Computed values

With r2SCAN molecular dynamics, we obtain for the recoil ejection of TiO from the surface of initially bare TiN(100), then modified (N replaced by O: 2.8 per nm²) (kick along the outward normal to the group TiO as a whole with ligands that it shared with its neighbours, which has 3 Ti-N, 1 Ti-O and 4 O-Ti bonds to the surface and whose Ti lies 0.22 Å below the highest atom, 0.71 nm² cell at 0 K) (remark: not checked against measurements) an outward translational energy of desorbed TiO (estimated, 11.07 eV recoil) of 0.78 eV and an outward translational energy of desorbed TiO (estimated, 16.81 eV recoil) of 6.57 eV.